compound, space group, case, method, remark, Fermi contact term for ⁶⁹Ga [MHz], axial hyperfine coupling constant b of ⁶⁹Ga (with A∥ = a + 2b) [MHz]
wurtzite gallium nitride, -, "hydrogen interstitial defect next to gallium-site manganese (H_i–Mn_Ga), charge +1, spin 2, about Cs symmetry, nucleus: Ga with 4 N at 1.94 to 2.02 Å, 4.45 Å from the atom with the most spin", DD-PBE0 on HSE06 geometries, the isotropic part lacks core polarization, 19.6, 2.00
β-Ga2O3, C2/m, "Rh on Ga's site, charge +1, spin 1/2, on the Ga site with 6 O at a mean 2.00 Å, about Cs symmetry, nucleus: Ga with 6 O at 1.92 to 2.10 Å, 3.08 Å from the atom with the most spin, mean of 2 alike", DFT-HSE06, the isotropic part lacks core polarization, -7.94, 0.45
zinc blende gallium arsenide, -, "gallium vacancy next to gallium-site tin (V_Ga–Sn_Ga), charge 0, spin 1, about Cs symmetry, nucleus: Ga with 4 As at 2.44 to 2.47 Å, 2.44 Å from the atom with the most spin", r2SCAN on HSE06 geometries, probably depends on the cell's size; the isotropic part lacks core polarization; in a test radical the isotropic part was over 25% off the all-electron value, -17.4, 1.02